Simulation summary

## ordered Hf₀.₇₅Zr₀.₂₅O₂ (R3̄m, rhombohedral)
MACE-MPA-0+D3(BJ) (machine-learned potential) results
atomic volume: 10.9 Å³ per atom